Computed values

1. calcium indate in P2$_1$/m: LDA direction-averaged hole mass m$_h$ (harmonic mean) 1.813 mₑ
2. Hg$_2$Br$_3$I in Cm: rVV10 direction-averaged hole mass m$_h$ (harmonic mean) 0.772 mₑ, polycrystalline shear modulus in the Voigt-Reuss-Hill approximation 6.03 GPa, Young's modulus (Voigt–Reuss–Hill average) 15.81 GPa, isotropic Poisson ratio (VRH) 0.311
3. In$_4$SnO$_8$ in C2/m: vdW-DF-C09 (remark: doubtful) direction-averaged hole mass m$_h$ (harmonic mean) 4.000 mₑ
4. Ba$_4$As$_2$ClBr in P2/m: r2SCAN (remark: doubtful) direction-averaged hole mass m$_h$ (harmonic mean) 1.424 mₑ
5. LiZrRhSn in F-43m: PBEsol direction-averaged hole mass m$_h$ (harmonic mean) 0.940 mₑ, polycrystalline shear modulus in the Voigt-Reuss-Hill approximation 72.96 GPa, Young's modulus (Voigt–Reuss–Hill average) 186.1 GPa, elastic modulus C$_{11}$ 203.1 GPa, elastic modulus C$_{12}$ 105.4 GPa
6. Be3Zn3Se5Te in P3m1: r2SCAN+rVV10 direction-averaged hole mass m$_h$ (harmonic mean) 0.328 mₑ
7. aluminium niobate in I4$_1$md: PBEsol direction-averaged hole mass m$_h$ (harmonic mean) 1.779 mₑ, polycrystalline shear modulus in the Voigt-Reuss-Hill approximation 109.3 GPa, Young's modulus (Voigt–Reuss–Hill average) 281.2 GPa, elastic modulus C$_{11}$ 422.7 GPa, elastic modulus C$_{12}$ 47.82 GPa
8. B$_4$PAsSb$_2$ in I-42m: r2SCAN+D3(BJ) direction-averaged hole mass m$_h$ (harmonic mean) 0.223 mₑ
9. AlAgSeS in P3m1: r2SCAN direction-averaged hole mass m$_h$ (harmonic mean) 0.680 mₑ
10. Ag$_3$VSe$_4$ in P-43m: r2SCAN direction-averaged hole mass m$_h$ (harmonic mean) 0.628 mₑ
11. MgHgTeSe in Cm: r2SCAN (remark: doubtful) direction-averaged hole mass m$_h$ (harmonic mean) 0.273 mₑ
12. SrNbSbO$_6$ in Cm: PBEsol (remark: doubtful) direction-averaged hole mass m$_h$ (harmonic mean) 3.639 mₑ
13. KBa2BiO in P4/mmm: mBJ direction-averaged hole mass m$_h$ (harmonic mean) 0.323 mₑ
14. MgPb$_2$SnTe$_3$S in Pm: r2SCAN direction-averaged hole mass m$_h$ (harmonic mean) 0.122 mₑ, highest phonon frequency at q = 0 for the cell used in the calculation 264.1 cm⁻¹
15. MgCd3SeSTe2 in Pm: HSE12 direction-averaged hole mass m$_h$ (harmonic mean) 0.328 mₑ, polycrystalline shear modulus in the Voigt-Reuss-Hill approximation 16.07 GPa, Young's modulus (Voigt–Reuss–Hill average) 43.25 GPa, highest phonon frequency at q = 0 for the cell used in the calculation 302.2 cm⁻¹, MgCd$_3$Se$_2$Te$_2$–MgCd$_3$S$_2$Te$_2$ mixing energy (Amm2 endmembers as reference) 1.779 meV/atom, isotropic Poisson ratio (VRH) 0.345
16. InGaSe$_3$ in Cc: r2SCAN direction-averaged hole mass m$_h$ (harmonic mean) 0.391 mₑ
17. Lu$_3$ScS$_4$F$_4$ in I4mm: r2SCAN (remark: doubtful) direction-averaged hole mass m$_h$ (harmonic mean) 0.506 mₑ
18. Ga$_2$CS in P-4m2: PBEsol (remark: doubtful: the gap is so narrow that the bands may be inverted) direction-averaged hole mass m$_h$ (harmonic mean) 0.315 mₑ
19. SrPdBi$_2$O$_6$ in R3: r2SCAN+D3(BJ)-ATM direction-averaged hole mass m$_h$ (harmonic mean) 3.961 mₑ
20. AgAlSeTe in Cc: r2SCAN+SOC direction-averaged hole mass m$_h$ (harmonic mean) 0.321 mₑ
21. HfSn$_4$S$_6$Se$_4$ in P3m1: r2SCAN+D3(BJ)-ATM direction-averaged hole mass m$_h$ (harmonic mean) 0.287 mₑ
22. rubidium tetrachloropalladate in P4/mmm: LAK (remark: doubtful) direction-averaged hole mass m$_h$ (harmonic mean) 3.214 mₑ
23. Cs2PdTe2 in Immm: PBEsol direction-averaged hole mass m$_h$ (harmonic mean) 0.616 mₑ
24. Na$_2$CrOCl$_5$ in Cm: PBEsol (remark: doubtful) direction-averaged hole mass m$_h$ (harmonic mean) 5.951 mₑ
25. NaLuRuH$_6$ in F-43m: TM (remark: doubtful) direction-averaged hole mass m$_h$ (harmonic mean) 8.528 mₑ
26. CsNaK$_2$I$_4$ in P2/m: r2SCAN+rVV10 direction-averaged hole mass m$_h$ (harmonic mean) 1.048 mₑ
27. Na$_6$AsPS$_8$ in Pm: r2SCAN (remark: doubtful) direction-averaged hole mass m$_h$ (harmonic mean) 4.894 mₑ
28. NaAgCl$_2$ in P-4m2: MGGAC (remark: doubtful) direction-averaged hole mass m$_h$ (harmonic mean) 2.353 mₑ
29. Sr$_5$AsP$_7$ in Cm: r2SCAN direction-averaged hole mass m$_h$ (harmonic mean) 0.688 mₑ
30. La$_2$Zr$_2$O$_5$Te$_2$ in I4/mmm: r2SCAN+rVV10 direction-averaged hole mass m$_h$ (harmonic mean) 0.488 mₑ
31. BaLaScHfO6 in R3: LDA direction-averaged hole mass m$_h$ (harmonic mean) 2.097 mₑ
32. HfZr$_2$PbO$_8$ in I-42m: AM05 (remark: doubtful) direction-averaged hole mass m$_h$ (harmonic mean) 2.134 mₑ